DFT results

1. CaAu2Ge2 (#139): DFT-r2SCAN net magnetic moment 0.0 μB per atom
2. CsNiTaSe3 (Cmcm), no spin: DFT-r2SCAN bulk modulus 45 GPa